Relaxed structures from a DFT study of the aqueous cleavage of the Zr-O bond of ZrF3-OSi(OH)3 (a cluster model of a silicate of Zr) by H2O2 (keeping its O-O bond); 3 further explicit waters

They can include metastable forms and fragments. Learned potentials proposed many of the starting structures.

The reactants' complex (3 F, 11 H, 9 O, 1 Si and 1 Zr atoms, singlet), relaxed in B3LYP-D4 in a continuum of water:
25
pbc="F F F"
O -0.897 -1.668 -1.582
Si 0.663 -1.13 -1.528
O 1.392 -2.027 -0.351
O 1.284 -1.438 -3.012
O 0.794 0.4 -1.091
Zr 0.399 2.295 -0.505
F -0.342 2.981 -2.206
F -0.256 3.852 0.572
F 2.219 3.022 -0.772
O -2.262 -1.915 0.775
O -1.895 -0.701 1.454
O -1.68 1.464 -0.085
O 0.969 1.559 1.553
O 0.688 -1.031 2.082
H -1.485 -1.323 -2.272
H 1.466 -2.987 -0.464
H 2.141 -1.051 -3.248
H -1.809 -1.827 -0.104
H -0.974 -0.888 1.791
H -2.374 2.078 0.206
H -1.785 0.633 0.46
H 0.731 2.076 2.338
H 0.911 0.593 1.803
H 1.047 -1.445 2.881
H 1.055 -1.521 1.307

The products' complex (3 F, 11 H, 9 O, 1 Si and 1 Zr atoms, singlet), relaxed in B3LYP-D4 in a continuum of water:
25
pbc="F F F"
O 3.674 0.664 1.881
Si 2.349 0.502 0.952
O 2.786 0.619 -0.611
O 1.627 -0.923 1.338
O 1.139 1.562 1.3
Zr -1.341 -0.291 -1.696
F -1.083 -1.823 -2.942
F -3.103 -0.889 -0.989
F 0.479 0.588 -1.926
O -2.112 0.658 -3.376
O -2.34 1.672 -2.343
O -2.106 -0.83 2.339
O -1.288 0.717 0.325
O -0.285 -1.851 -0.392
H 4.405 1.232 1.595
H 2.028 0.633 -1.241
H 2.188 -1.694 1.518
H 0.113 -2.604 -0.857
H -1.712 2.39 -2.559
H -1.928 -1.749 2.08
H -3.064 -0.801 2.492
H -1.631 0.159 1.08
H -0.443 1.107 0.651
H 1.272 2.502 1.099
H 0.375 -1.55 0.282

An intermediate (3 F, 11 H, 9 O, 1 Si and 1 Zr atoms, singlet), relaxed in B3LYP-D4 in a continuum of water:
25
pbc="F F F"
O -1.478 -2.272 -0.859
Si -0.64 -1.201 -1.738
O 0.96 -1.214 -1.467
O -1.03 -1.581 -3.274
O -1.111 0.366 -1.359
Zr -0.209 2.087 0.058
F -2.111 1.904 0.633
F -0.681 3.398 -1.347
F 0.125 3.484 1.423
O 1.409 1.374 -1.092
O 2.106 1.974 0.04
O -1.831 -1.536 1.739
O 2.679 -0.27 1.367
O 0.049 0.373 1.471
H -1.621 -2.079 0.101
H 1.359 -0.331 -1.258
H -0.522 -1.185 -3.998
H -2.054 0.57 -1.488
H 2.464 1.183 0.541
H -2.722 -1.194 1.92
H -1.67 -2.211 2.419
H 2.983 -1.02 0.83
H 3.251 -0.254 2.15
H -0.645 -0.318 1.64
H 0.939 -0.047 1.546

An intermediate (3 F, 11 H, 9 O, 1 Si and 1 Zr atoms, singlet), relaxed in B3LYP-D4 in a continuum of water:
25
pbc="F F F"
O 0.404 1.983 -1.183
Si -1.069 1.235 -1.248
O -1.979 1.559 0.086
O -1.944 1.799 -2.512
O -0.749 -0.328 -1.268
Zr 0.336 -2.036 -1.113
F -1.046 -3.21 -1.884
F 1.431 -3.535 -0.363
F 1.446 -1.829 -2.729
O 2.569 0.376 -0.832
O 1.962 -0.698 -0.1
O -1.132 0.127 2.235
O -0.452 -2.094 0.984
O 1.596 0.319 2.23
H 0.477 2.949 -1.222
H -2.374 2.437 0.203
H -1.538 1.819 -3.392
H 1.811 1.001 -0.991
H 1.826 -0.318 0.843
H -1.724 0.103 3.003
H -1.552 0.717 1.564
H -0.766 -1.283 1.484
H -0.051 -2.696 1.63
H 0.615 0.365 2.334
H 1.902 1.239 2.242

The products' complex (3 F, 11 H, 9 O, 1 Si and 1 Zr atoms, singlet), relaxed in B3LYP-D4 in a continuum of water:
25
pbc="F F F"
O 0.41 2.884 -0.622
Si -1.048 2.965 -1.417
O -2.151 2.975 -0.222
O -1.274 4.35 -2.241
O -1.156 1.72 -2.465
Zr -0.503 -0.752 1.024
F -0.099 -1.377 2.87
F -0.451 -0.378 -0.968
F -2.439 -1.201 1.049
O -1.161 1.149 1.575
O 0.295 1.304 1.538
O 1.75 -1.095 0.752
O -0.487 -2.961 0.405
O 2.085 -3.775 0.608
H 0.375 -3.447 0.466
H -1.951 2.353 0.519
H -0.963 4.421 -3.156
H -0.916 0.848 -2.075
H 0.457 1.902 0.746
H 2.051 -2.037 0.674
H 2.209 -0.592 0.061
H 2.537 -4.203 -0.137
H -1.178 -3.545 0.756
H 2.391 -4.24 1.403
H 1.215 2.732 -1.144
